Calculated properties

transition-state theory on optB88-vdW//r2SCAN+rVV10 (no better than guessing on published processes) predicts that the initial uptake of Mo(C6H6)2 after the inhibitor aniline (100 Pa; a layer with a one-molecule gap in each cell wherever it stays) on bare Mo(110) vs. a-SiO<sub>2</sub> (4.1 OH/nm²) (P<sub>prec</sub> = 10 Pa) (remark: r2SCAN+rVV10 missed its lab check on sticking probabilities; first steps on ideal surfaces, not a film's selectivity; one patch of a glass that a learned potential made; the limits are for a further step that takes 1 s or no time; the slab has a lower form; this approach missed its lab check on selectivity; uptake on SiO2 may be too low) has a lower bound on the base-10 logarithm of the uptake rate on Mo(110) relative to SiO<sub>2</sub> at 150 °C of 0.0, a lower bound on the base-10 logarithm of the uptake rate on Mo(110) relative to SiO<sub>2</sub> at 250 °C of 0.5, a lower bound on the base-10 logarithm of the uptake rate on Mo(110) relative to SiO<sub>2</sub> at 350 °C of 1.0, an upper estimate of log10 of the uptake rate on Mo(110) relative to SiO<sub>2</sub> at 150 °C of 3.4, an upper estimate of log10 of the uptake rate on Mo(110) relative to SiO<sub>2</sub> at 250 °C of 6.2 and an upper estimate of log10 of the uptake rate on Mo(110) relative to SiO<sub>2</sub> at 350 °C of 8.1.